Simulation summary

formula, system, method, remark, energy to remove a neutral HfF fragment to infinity without any relaxation [eV]
rearranged form of amorphous HfO2 with F, "recoil ejection of HfF from the surface, kick along the outward normal to the group HfF as a whole with ligands that it shared with its neighbours, which has 4 Hf-O, 2 Hf-F and 1 F-Hf bonds to the surface and whose Hf lies 3.49 Å below the highest atom, 1.19 nm² cell at 0 K", PBEsol on r2SCAN geometries, not checked against measurements; a learned potential made the glass, 21.36